Computed values

Q: What does r²SCAN give for tetragonal Mn2RaP2 (space group I4/mmm, No. 139)?
A: The bulk modulus is 53 GPa.